Simulation summary

As measured, SnO2 (P42/mnm) has a band gap of 3.5 eV (n-type electrode). According to DFT (PBE), a neutral interstitial H atom (H$_\text{i}$) in rutile SnO$_{2}$ (simulation box of 24 atoms) has a computed largest E$_{g}$ near the Fermi energy of 0.896 eV and a computed HOMO-LUMO gap of 0.000 eV.
According to DFT (PBE), a (010)-oriented surface of monoclinic Ge$_{2}$BiSbTe$_{5}$ [Cm, no. 8] (d$_{slab}$ = 6.1 Å) has a computed electronic band gap of 0.66 eV.
At the DFT (PBEsol) level, a (110) thin film of SiO$_{2}$ (around 9 Å in thickness) shows an ionization energy of 7.74 eV.
According to DFT (PBE), a (110)-oriented surface of tetragonal ordered Sn$_{0.5}$Ge$_{0.5}$O$_{2}$ [I4$_{1}$md, no. 109] (d$_{slab}$ = 9.4 Å) has an ionization energy of 7.99 eV.
At the r2SCAN+rVV10 level, orthorhombic Sc$_{2}$AlInN$_{4}$ [Pmm2, no. 25] (remark: doubtful) shows a reciprocal of the direction-averaged inverse hole effective mass of 0.580 m₀.
At the DFT (PBEsol) level, trigonal Ga$_{4}$AlB$_{3}$N$_{4}$As$_{4}$ [P3m1, no. 156] shows a computed electronic band gap of 0.00 eV.
Measurements on bulk ZnS (β, F-43m) find a band gap of 3.54 eV (300 K). At the HSE06@PBE level, a (110)-oriented surface of sphalerite (ZnS) (d$_{slab}$ = 15.4 Å) shows a computed electronic band gap of 3.34 eV.
At the DFT (r2SCAN) level, a neutral Ti self-interstitial (Ti$_\text{i}$) in tetragonal Ti$_{5}$Se$_{4}$ [I4/m, no. 87] (simulation box of 27 atoms) shows a density of states within about 0.4 eV of the Fermi energy of 0.688 states/eV per atom.
At the DFT-LDA level, the (10-11) surface of rhombohedral Sb [R-3m] (3.6 Å film) shows an ionization energy of 5.02 eV.
At the DFT (PBEsol) level, a (11$\bar{2}$0)-oriented surface of wurtzite MgTe (d$_{slab}$ = 16.0 Å) shows an ionization energy of 5.89 eV.
According to hybrid DFT (HSE06), monoclinic Hf$_{2}$ZrS$_{2}$Se$_{4}$ [Cm, no. 8] has a computed minimum vertical band gap of 2.066 eV.
According to DFT (r2SCAN), monoclinic In$_{2}$Al$_{2}$P$_{2}$SbAs [Pm, no. 6] (remark: doubtful: it includes the strain energy of another functional's geometry) has an enthalpy of mixing ΔH$_{mix}$ from the R3m end members InAlPAs and InAlPSb of 8.959 meV/atom.
At the DFT (PBE) level, rhombohedral DyAlO$_{3}$ [R$\bar{3}$c, no. 167] shows a total magnetic moment per atom of 1.00 μ_B/atom.
According to PBE+D3(BJ), trigonal ZrMoS$_{3}$Te [P3m1, no. 156] has a cell parameter a of 3.431 Å and a cell parameter along the c axis of 24.57 Å.
At the PBE0@PBE level, a (0001)-oriented surface of rhombohedral GaInO$_{3}$ [R$\bar{3}$, no. 148] (d$_{slab}$ = 18.8 Å) shows an ionization energy of 7.87 eV.
According to DFT (PBE), P at the S position (P$_\text{S}$) (next to 3 Hf) in trigonal ordered Hf$_{0.5}$Zr$_{0.5}$S$_{2}$ [P$\bar{3}$m1, no. 164] (+1.5% biaxial strain in the (0001) plane, 1/16 doping) (remark: doubtful: it includes the strain energy of another functional's geometry) has a ΔE$_{sub}$ of 2.70 eV.